GGA-PBEsol run on Hf2PdSi2 (space group C2/m), (010) surface, 7.8 Å film finished: surface energy = 2.5 J/m²
r2SCAN+D3(BJ) run on TiHf3S4Se4 (space group Cm), free-standing 2D crystal, 2 monolayers finished: cleavage energy = 0.4 J/m²
M05-2X run on HgCu2SiS2Se2 (space group P1) finished: calculated band gap = 3.9 eV
GGA-PBEsol run on HfNi6Zn (space group P-6m2) finished: elastic constant C13 = 135.3 GPa, elastic constant C33 = 335.0 GPa, elastic constant C44 = 57.75 GPa, largest spin moment on one atom = 0.073 μB, Poisson's ratio (Hill average) = 0.354, longitudinal speed of sound in a polycrystal = 5.150 km/s